Crystal  Case  Functional  Remark  Result
α-cristobalite SiO2(101) with 4.9 single silanols per nm²  reaction O-H* + NbF5 → O-NbF4* + HF (first ligand exchange), 1.63 nm² cell  transition-state theory on r2SCAN+rVV10  this method missed its lab check on barriers; the products lie above the transition state  decadic logarithm of the rate of passage over the barrier (s⁻¹ per empty site) starting from gas at 1 Torr and 400 °C 4.1; log10 k for the surface reaction of the adsorbed reactant (k in s⁻¹, 100 °C) 3.5; log10 k for the surface reaction of the adsorbed reactant (k in s⁻¹, 200 °C) 5.3; log10 k for the surface reaction of the adsorbed reactant (k in s⁻¹, 300 °C) 6.4; log10 k for the surface reaction of the adsorbed reactant (k in s⁻¹, 400 °C) 7.2
clean 2×1-reconstructed Si(001) surface with one Ga atom at the nearest like surface site to which the reaction site is not bonded  reaction AsH3(g) → AsH2* + H* (dissociative adsorption) at the two atoms of one dimer (bare Si and bare Si), 2.36 nm² cell  transition-state theory on rev-vdW-DF2//r2SCAN+rVV10  r2SCAN+rVV10 missed its lab check on barriers  decadic logarithm of the rate per available site in 1/s, from the gas phase over the barrier, at 1 Torr and 400 °C 3.6; decadic logarithm of the rate per available site in 1/s, from the gas phase over the barrier, at 1 Torr and 600 °C 3.4; decadic logarithm of the rate per available site in 1/s, from the gas phase over the barrier, at 1 Torr and 800 °C 3.3; decadic logarithm of the rate per available site in 1/s, from the gas phase over the barrier, at 1 Torr and 1000 °C 3.3; log10 k (s⁻¹) for barrier crossing from the adsorbed state, 400 °C 9.2; log10 k (s⁻¹) for barrier crossing from the adsorbed state, 600 °C 10.0